Calculated properties

The reaction AsH3(g) → AsH2* + H* (dissociative adsorption) at the two atoms of the upper terrace's last dimer (bare Si and bare Si) on clean Si(001)-(2×1) terraces separated by rebonded SB steps (4.73 nm² slab cell) was studied in r2SCAN+rVV10 (remark: the steps were kept buckled, though a level form with spins is lower in some methods), where its length of the new As-Si bond in the product equals 2.39 Å and its length of the new H-Si bond in the product equals 1.49 Å.